With DFT-HSE06, we obtain for the (001) surface of MgFe4Sn6 (I-42m) (9.5 Å film) a total magnetic moment per atom of 1.03 μ_B/atom.

With MS0, we obtain for AuAg2 (Immm) a computed bandgap of 0.00 eV.

With SOGGA, we obtain for orthorhombic Ni2Pd4Ge3 (Amm2) a formation energy from the elements of -0.47 eV atom⁻¹.

With DFT-r2SCAN, we obtain for a (1 0 0) slab of monoclinic MgLa2Y (C2/m) (5.2 Å thick film) an average nearest-neighbor distance ⟨d_NN⟩ of 3.317 Å, a height difference between the highest and lowest nuclei in the film of 2.771 Å and a closest atom–atom distance of 3.250 Å.

Calculations on a sheet of WMoO6 (Pm) (1 layer) with DFT (LDA) yield a computed lowest direct band-gap energy E_dir of 2.184 eV.

With MACE-MPA-0 (machine-learned potential), we obtain for monoclinic HfZr2S2Se4 (Cm) (remark: doubtful: it includes the strain energy of another functional's geometry) a formation energy from the elements of -1.41 eV atom⁻¹.

With rev-vdW-DF2, we obtain for a (0 0 1) slab of monoclinic InHBr (C2/m) (4.5 Å thick film) an E_vac − E_VBM of 5.63 eV.

Calculations on the (010) surface of MgCd2O3 (Cc) (10.4 Å film) with DFT-HSE06 yield an electron affinity (EA) of 4.04 eV.

Calculations on a (11-20) slab of rhombohedral Ba2AuO2I (R-3m) (4.3 Å thick film) with sX-LDA yield a computed bandgap of 3.34 eV.

Calculations on tetragonal Mn3Ni (I4/mmm) with PET-OMat-S (machine-learned potential) yield a lowest Γ-point phonon frequency excluding acoustic modes (imaginary reported as negative) of 195.7 cm^-1.

Calculations on the (100) surface of Fr2AsOF5 (I4mm) (9.5 Å film) with HISS yield a computed bandgap of 5.92 eV.

Calculations on a (1 0 0) slab of orthorhombic Ba2CdSb2 (Cmc21) (9.7 Å thick film) with DFT-HSE06 yield a computed lowest direct band-gap energy E_dir of 1.100 eV.